First-principles data

According to PBEsol, perovskite BaZrO3 with 1 In for Zr and 1 F for O in 8 formula units (lowest arrangement found, stress-free, space group Pm, pseudocubic axes a ≤ b ≤ c) (remark: the same calculation in r2SCAN+rVV10 missed its lab check; the cell is polar, so this may be a frozen ferroelectric's response; its symmetry isn't settled) has a soft TO mode frequency for E ∥ a of 108 cm-1, a frequency of the soft mode polarized along b of 120 cm-1, a soft-mode frequency along the c axis of 98 cm-1, a soft-mode dielectric strength normalised to the sum over all polar phonons (E ∥ a) of 0.43, a soft-mode fraction of the ionic dielectric tensor component ε<sub>ion</sub>,bb of 0.20 and a fractional soft-mode contribution to ε<sub>ion</sub> along c of 0.48. According to PBEsol, CaTiO<sub>3</sub> perovskite (1 In replacing Ti, 1 H interstitial, 8-f.u. cell) (lowest-energy configuration found, zero stress, space group P1, pseudocubic axes with a ≤ b ≤ c) (remark: the same calculation in r2SCAN+rVV10 missed its lab check; the cell is polar, so this may be a frozen ferroelectric's response) has a soft TO mode frequency for E ∥ a of 119 cm-1, a frequency of the soft mode polarized along b of 73 cm-1, a soft-mode frequency along the c axis of 147 cm-1, a soft-mode dielectric strength normalised to the sum over all polar phonons (E ∥ a) of 0.16, a soft-mode fraction of the ionic dielectric tensor component ε<sub>ion</sub>,bb of 0.73 and a fractional soft-mode contribution to ε<sub>ion</sub> along c of 0.07. At the LDA level, the Ba<sub>4</sub>Ti<sub>3</sub>O<sub>10</sub> member of the Ruddlesden-Popper homologous series ((001) epilayer, biaxial strain -2%, SG I4/mmm, ideal R-P axes, a ≤ b) (remark: the same calculation in r2SCAN+rVV10 missed its lab check; functionals disagree on whether it's polar; the soft mode is very sensitive to the pseudopotentials; r2SCAN+rVV10 missed a lab check of how strain shifts anatase's soft mode) shows a soft TO mode frequency for E ∥ a of 129 cm-1, a frequency of the soft mode polarized along b of 129 cm-1, a soft-mode frequency along the c axis of 116 cm-1, a soft-mode dielectric strength normalised to the sum over all polar phonons (E ∥ a) of 0.65, a soft-mode fraction of the ionic dielectric tensor component ε<sub>ion</sub>,bb of 0.65 and a fractional soft-mode contribution to ε<sub>ion</sub> along c of 0.29. At the LDA level, a perovskite BaTiO<sub>3</sub>/BaSnO<sub>3</sub> (110) superlattice (3 and 1 cation planes in turn, stress-free, space group Pmm2, pseudocubic axes a ≤ b) (remark: the same calculation in r2SCAN+rVV10 missed its lab check; the cell is polar, so this may be a frozen ferroelectric's response) shows a soft TO mode frequency for E ∥ a of 83 cm-1, a frequency of the soft mode polarized along b of 83 cm-1, a soft-mode frequency along the c axis of 145 cm-1, a soft-mode dielectric strength normalised to the sum over all polar phonons (E ∥ a) of 0.14, a soft-mode fraction of the ionic dielectric tensor component ε<sub>ion</sub>,bb of 0.14 and a fractional soft-mode contribution to ε<sub>ion</sub> along c of 0.15. At the r2SCAN+rVV10 level, a perovskite SrTiO<sub>3</sub>/SrHfO<sub>3</sub> (001) superlattice (period of 2 and 2 cation planes, no applied stress, Pmc21, pseudocubic lattice vectors with a ≤ b) (remark: this method missed its lab check; the cell is polar, so this may be a frozen ferroelectric's response; omits the quantum motion that keeps real SrTiO3 non-polar) shows a soft TO mode frequency for E ∥ a of 171 cm-1, a frequency of the soft mode polarized along b of 171 cm-1, a soft-mode frequency along the c axis of 191 cm-1, a soft-mode dielectric strength normalised to the sum over all polar phonons (E ∥ a) of 0.10, a soft-mode fraction of the ionic dielectric tensor component ε<sub>ion</sub>,bb of 0.10 and a fractional soft-mode contribution to ε<sub>ion</sub> along c of 0.39. According to LDA, anatase TiO2 with 1 Gd for Ti and 1 F for O in 16 formula units (lowest arrangement found, stress-free, space group P1, the ideal anatase cell's axes a ≤ b) (remark: the same calculation in r2SCAN+rVV10 missed its lab check; functionals give different space groups; the cell is polar, so this may be a frozen ferroelectric's response) has a soft TO mode frequency for E ∥ a of 256 cm-1, a frequency of the soft mode polarized along b of 38 cm-1, a soft-mode frequency along the c axis of 294 cm-1, a soft-mode dielectric strength normalised to the sum over all polar phonons (E ∥ a) of 0.53, a soft-mode fraction of the ionic dielectric tensor component ε<sub>ion</sub>,bb of 0.41 and a fractional soft-mode contribution to ε<sub>ion</sub> along c of 0.14. According to LDA, rutile TiO<sub>2</sub> with 1 Ti replaced by Gd and 1 by Ta in a supercell of 16 formula units (lowest-energy configuration found, relaxed to zero stress, space group Cm, parent rutile axes with a ≤ b) (remark: the same calculation in r2SCAN+rVV10 missed its lab check; the rutile cell can't hold a distortion that may lower it; functionals disagree on how polar it is; the cell is polar, so this may be a frozen ferroelectric's response; undoped rutile TiO2 comes out much too soft) has a soft TO mode frequency for E ∥ a of 35 cm-1, a frequency of the soft mode polarized along b of 35 cm-1, a soft-mode frequency along the c axis of 40 cm-1, a soft-mode dielectric strength normalised to the sum over all polar phonons (E ∥ a) of 0.34, a soft-mode fraction of the ionic dielectric tensor component ε<sub>ion</sub>,bb of 0.34 and a fractional soft-mode contribution to ε<sub>ion</sub> along c of 0.86. At the r2SCAN+rVV10 level, a perovskite BaTiO<sub>3</sub>/BaSnO<sub>3</sub> (001) superlattice (2 and 2 cation planes in turn, stress-free, space group Amm2, pseudocubic axes a ≤ b) (remark: this method missed its lab check) shows a soft TO mode frequency for E ∥ a of 275 cm-1, a frequency of the soft mode polarized along b of 275 cm-1, a soft-mode frequency along the c axis of 149 cm-1, a soft-mode dielectric strength normalised to the sum over all polar phonons (E ∥ a) of 0.16, a soft-mode fraction of the ionic dielectric tensor component ε<sub>ion</sub>,bb of 0.16 and a fractional soft-mode contribution to ε<sub>ion</sub> along c of 0.19.